First-principles data

Within DFT (LDA), a neutral vacancy on the N sublattice in tetragonal CNTi2 (space group P4/mmm, tetragonal) (32-atom cell, from the pure elements) (remark: doubtful: it includes the strain energy of another functional's geometry) is found to have a formation energy of 3.4 eV.
A neutral Ti-on-Ca antisite in SrCaTi2O6 (space group I-42m) (40-atom cell, from the pure elements) was studied in DFT-PBE (remark: doubtful: it includes the strain energy of another functional's geometry), where its formation energy equals 2.9 eV.